First-principles data

At the r²SCAN+U, of the electrons alone, at long wavelengths level, NiTi11O24 [Immm] shows a refraction index of 2.742 and an optical birefringence of 0.227.
At the r²SCAN, of the electrons alone, at long wavelengths level, Sc₂Ba₃Te₂O₁₂ [Pn3̄m, no. 224] shows a refraction index of 2.011 and an optical birefringence of 0.000.
At the HSE06, of the electrons alone, at long wavelengths level, the zinc titanium oxide Zn₁₀Ti₁₉O₄₈ [C2, no. 5] shows a refraction index of 2.127 and an optical birefringence of 0.279.
According to HSE06, of the electrons alone, at long wavelengths, H-type La₂Si₂O₇ [P1̄, no. 2] has a refraction index of 1.799 and an optical birefringence of 0.033. Experiment gives La2Si2O7 (phase not stated) a refractive index of 1.762 (at 589 nm, greatest principal value).
According to HSE06, of the electrons alone, at long wavelengths, the strontium zinc manganese fluoride Sr₇ZnMn₁₆F₄₈ [P31m, no. 157] has a refraction index of 1.442 and an optical birefringence of 0.039.
According to r²SCAN, of the electrons alone, at long wavelengths, In₂Te₂Se [Cc, no. 9] has a refraction index of 2.843 and an optical birefringence of 0.085.
At the HSE06, on the structure from r²SCAN, of the electrons alone, at long wavelengths level, La17GdO24Cl6 [P2/m] shows a refraction index of 1.932 and an optical birefringence of 0.154.
According to HSE06, on the structure from r²SCAN+U, of the electrons alone, at long wavelengths, the chromium titanium oxide Cr₂Ti₂O₇ [P1̄, no. 2] has a refraction index of 2.306 and an optical birefringence of 0.131.
According to HSE06, on the structure from r²SCAN, of the electrons alone, at long wavelengths, the barium iridium oxide Ba₃Ir₂O₉ [P3̄m1, no. 164] has a refraction index of 2.325 and an optical birefringence of 0.113.
According to r²SCAN, of the electrons alone, at long wavelengths, SnAl₆Pb₂Si₆O₂₄ [P3̄, no. 147] has a refraction index of 1.709 and an optical birefringence of 0.003.
According to HSE06, of the electrons alone, at long wavelengths, LaHfTaO6 [P212121] has a refraction index of 2.057 and an optical birefringence of 0.048.
According to r²SCAN, of the electrons alone, at long wavelengths, the lutetium tungsten nitride LuWN₃ [C2/c, no. 15] has a refraction index of 2.571 and an optical birefringence of 0.140.
According to r²SCAN, of the electrons alone, at long wavelengths, β-HfB₂O₅ has a refraction index of 1.945 and an optical birefringence of 0.027.
According to HSE06, on the structure from r²SCAN+U, of the electrons alone, at long wavelengths, TaScNiMgO₆ [R3, no. 146] has a refraction index of 2.026 and an optical birefringence of 0.002.